DFT results

Within DFT-r2SCAN, Cd3F18Y4 (I-43m, cubic) is found to have a shear modulus G of 36 GPa and a Young modulus of 95 GPa.
Within DFT-r2SCAN, Ag24Pd11Te (Cm, monoclinic) is found to have a shear modulus G of 35 GPa and a Young modulus of 96 GPa.
AsSi3Ta2 (P4/nmm, tetragonal) was studied in DFT-r2SCAN, where its shear modulus G equals 117 GPa and its Young modulus equals 287 GPa.
BaPd3Si (Imma, orthorhombic) was studied in DFT-r2SCAN, where its shear modulus G equals 27 GPa and its Young modulus equals 74 GPa.